## Cu (copper) (Fm$\bar{3}$m, no. 225), decohesion at a (111) layer of antimony atoms substituting for copper, Γ_Sb = 4.52 nm⁻² (1 per 4 primitive 2D cells), cell charge q = 0, cleaved between atomic planes spaced by 2.06 Å
DFT-r2SCAN results
remark: not checked against measurements
change in the work of rigid separation from the pure host value, per antimony atom: -1.56 eV
theoretical cohesive strength for rigid-block separation: 14.9 GPa
relative change in maximum cleavage stress compared with the pristine crystal: -33.0 %

## Fe (iron) (Im$\bar{3}$m, no. 229), decohesion at a (110) layer of antimony atoms substituting for iron, Γ_Sb = 4.55 nm⁻² (1 per 4 primitive 2D cells), cell charge q = 0, cleaved between atomic planes spaced by 1.97 Å
r2SCAN on rescaled PBEsol geometries results
remark: not checked against measurements
change in the work of rigid separation from the pure host value, per antimony atom: -1.59 eV
critical cleavage stress σ$_{c}$ for rigid separation, estimated at the PBEsol peak-stress opening: 27.9 GPa
relative change in peak traction with respect to the pure crystal, estimated at the PBEsol peak opening: -15.6 %